First-principles data

At the HSE06 level, Sc3ZnC (Pm-3m) shows a volume of 18.3 Å³/atom.
At the HSE06 level, VW$_{2}$NbSi$_{8}$ (P4/mmm) shows a volume of 13.4 Å³/atom.